Computed values

## free-standing (111) slab of polar orthorhombic (Pca21) ZrO2 with 6 cation layers, P ∥ c, 1 × (OH⁻ at +P, H⁺ at −P), 2 Y_Zr + 1 V_O per 46 Å² cell, dopants in the −P surface cation layer
PBEsol on r2SCAN+rVV10 geometries results
remark: not checked against measurements; includes a lasting rearrangement of the host; sensitive to the arrangement of H
Δ[E_vac(+P face) − E_vac(−P face)] on doping: 0.67 eV

## free-standing wurtzite (P6_3mc) ZnO(0001) slab with 7 cation layers, 2×2 cell, with 2 × (OH⁻ added on the positive face and H⁺ added on the negative face), doped with 2 N for O and 1 O vacancy per 36 Å² cell, dopants in the outermost cation layer at the polarization's positive face
PBEsol on r2SCAN+rVV10 geometries results
remark: not checked against measurements; sensitive to the arrangement of H
Δ[E_vac(+P face) − E_vac(−P face)] on doping: 0.48 eV

## a free-standing (0001) film of 7 cation layers cut from wurtzite (P63mc) AlN, 2×2 cell, with 3 × (OH⁻ added on the positive face and H⁺ added on the negative face), doped with 1 Ga for Al per 33 Å² cell, dopants in the outermost cation layer at the polarization's positive face
r2SCAN+rVV10 results
remark: not checked against measurements; sensitive to the arrangement of H
Δ[E_vac(+P face) − E_vac(−P face)] on doping: 0.02 eV

## free-standing (001) slab of polar orthorhombic (Pca21) Hf0.5Zr0.5O2 with 6 cation layers, polar axis c, Hf and Zr in alternate planes, 1×2 cell, with 2 × (OH⁻ added on the positive face and H⁺ added on the negative face), doped with 1 N for O and 1 F for O per 53 Å² cell, dopants in the outermost cation layer at the polarization's negative face
LDA on r2SCAN+rVV10 geometries results
remark: not checked against measurements; sensitive to the arrangement of H
Δ[E_vac(+P face) − E_vac(−P face)] on doping: -0.85 eV

## free-standing (001) slab of polar orthorhombic (Pca21) ZrO2 with 6 cation layers, bulk polarization along c, 1×2 supercell (53 Å²) containing 1 Zn in place of Zr in the central layers and 1 O vacancy, with 2 OH⁻ bound to the positive termination and as many H⁺ to the negative
r2SCAN+rVV10 results
remark: not checked against measurements; the doped film is only metastable; includes a rearrangement of a face; sensitive to the arrangement of H; its sign can depend on which middle layer the dopants took
Δ[E_vac(+P face) − E_vac(−P face)] on doping: -1.52 eV

## a free-standing (001) film of 6 cation layers cut from polar orthorhombic (Pca21) ZrO2, polar axis c, 1×2 cell, with 2 × (OH⁻ added on the positive face and H⁺ added on the negative face), doped with 2 In for Zr and 1 O vacancy per 53 Å² cell, dopants in the outermost cation layer at the polarization's negative face
PBEsol on r2SCAN+rVV10 geometries results
remark: not checked against measurements; sensitive to the arrangement of H
Δ[E_vac(+P face) − E_vac(−P face)] on doping: -0.12 eV

## a free-standing (001) film of 6 cation layers cut from polar orthorhombic (Pca21) ZrO2, polar axis c, 1×2 cell, with 2 × (OH⁻ added on the positive face and H⁺ added on the negative face), doped with 2 Gd for Zr and 1 O vacancy per 53 Å² cell, dopants in the middle layers
r2SCAN+rVV10 results
remark: not checked against measurements; the doped film is only metastable; includes a rearrangement of a face; sensitive to the arrangement of H; its sign can depend on which middle layer the dopants took
Δ[E_vac(+P face) − E_vac(−P face)] on doping: -1.40 eV

## a free-standing (101) film of 6 cation layers cut from tetragonal (P42/nmc) ZrO2, indexed on a 3.6 × 3.6 × 5.2 Å cell, with 2 H2O taken up on each face, doped with 1 Al for Zr and 1 interstitial H per 45 Å² cell, dopants in the outermost cation layer
r2SCAN on r2SCAN+rVV10 geometries results
remark: not checked against measurements; sensitive to the arrangement of H
doping-induced change in the vacuum level difference (dopant-side surface minus opposite surface): 0.29 eV

## free-standing (001) slab of polar orthorhombic (Pca21) ZrO2 with 6 cation layers, polarization along the c axis, 1×2 cell, 2 added OH⁻ ions on the positive face and 2 added H⁺ ions on the negative face, 1 La_Zr with 1 H_i in the 53 Å² cell, dopants in the outer cation layer of the positive polar surface
r2SCAN+rVV10 results
remark: not checked against measurements; sensitive to the arrangement of H
Δ[E_vac(+P face) − E_vac(−P face)] on doping: -0.29 eV

## free-standing (001) slab of polar orthorhombic (Pca21) ZrO2 with 6 cation layers, c as the polar axis, (1×2) cell, adsorbates: 2 OH⁻ (positive face) and 2 H⁺ (negative face), defects per 53 Å² cell: 2 Ga_Zr and 1 V_O, dopant site: outermost cation layer at the positive polar face
r2SCAN on r2SCAN+rVV10 geometries results
remark: not checked against measurements; includes a lasting rearrangement of the host; sensitive to the arrangement of H
Δ[E_vac(+P face) − E_vac(−P face)] on doping: -0.29 eV

## a free-standing (-111) film of 6 cation layers cut from monoclinic (P21/c) ZrO2, with 2 H2O taken up on each face, doped with 2 N for O and 1 O vacancy per 44 Å² cell, dopants in the outermost cation layer
LDA on r2SCAN+rVV10 geometries results
remark: not checked against measurements; sensitive to the arrangement of H
doping-induced change in the vacuum level difference (dopant-side surface minus opposite surface): -0.84 eV

## free-standing (001) slab of polar orthorhombic (Pca21) Hf0.5Zr0.5O2 with 6 cation layers, polar axis c, Hf and Zr in alternating planes, 1×2 cell, with 2 OH⁻ on the positive face and 2 H⁺ on the negative face, doped with 1 Be for Hf and 1 O vacancy per 53 Å² cell, dopants in the outermost cation layer at the negative face
r2SCAN on r2SCAN+rVV10 geometries results
remark: not checked against measurements; includes a lasting rearrangement of the host; sensitive to the arrangement of H
Δ[E_vac(+P face) − E_vac(−P face)] on doping: -0.30 eV

## freestanding HfO2 membrane with (101) faces and 6 cation layers, derived from the tetragonal P42/nmc polymorph, indexed on a 3.6 × 3.6 × 5.2 Å cell, with 2 H2O taken up on each face, doped with 2 N for O and 1 O vacancy per 45 Å² cell, dopants in the second cation layer at the face with the lower vacuum level before doping
LDA on r2SCAN+rVV10 geometries results
remark: not checked against measurements; includes the doped film's leaving its phase; sensitive to the arrangement of H
doping-induced change in the vacuum-level step (face with the higher undoped vacuum level minus face with the lower): 0.17 eV

## M-phase (P21/c) HfO2 (-111) film with 6 layers of metal ions and vacuum on both sides, aluminum doping in the second cation plane, 2 Al in place of Hf plus 1 O vacancy per 44 Å², bare surfaces
LDA on r2SCAN+rVV10 geometries results
remark: not checked against measurements; includes a move of the O vacancy to the surface
doping-induced change in the vacuum level difference (dopant-side surface minus opposite surface): -0.24 eV

## free-standing wurtzite (P6_3mc) AlN(0001) slab with 7 cation layers, 2×2 cell, 3 pairs of OH⁻ (+ face) and H⁺ (− face), 1 Al → Sc per 33 Å² cell, dopants in the outermost cation plane at the + face
PBEsol on r2SCAN+rVV10 geometries results
remark: not checked against measurements; includes a lasting rearrangement of the host; sensitive to the arrangement of H
Δ[E_vac(+P face) − E_vac(−P face)] on doping: 0.06 eV

## freestanding HfO2 membrane with (101) faces and 6 cation layers, derived from the tetragonal P42/nmc polymorph, indexed on a 3.6 × 3.6 × 5.2 Å cell, with 2 H2O taken up on each face, doped with 2 La for Hf and 1 O vacancy per 45 Å² cell, dopants in the outermost cation layer at the face with the lower vacuum level before doping
r2SCAN on r2SCAN+rVV10 geometries results
remark: not checked against measurements; includes the doped film's leaving its phase; includes a lasting rearrangement of the host; sensitive to the arrangement of H
doping-induced change in the vacuum-level step (face with the higher undoped vacuum level minus face with the lower): 2.40 eV

## a free-standing (001) film of 6 cation layers cut from polar orthorhombic (Pca21) ZrO2, polar axis c, 1×2 cell, with 2 × (OH⁻ added on the positive face and H⁺ added on the negative face), doped with 1 Ta for Zr and 1 N for O per 53 Å² cell, dopants in the middle layers
PBEsol on r2SCAN+rVV10 geometries results
remark: not checked against measurements; sensitive to the arrangement of H; its sign can depend on which middle layer the dopants took
Δ[E_vac(+P face) − E_vac(−P face)] on doping: -0.07 eV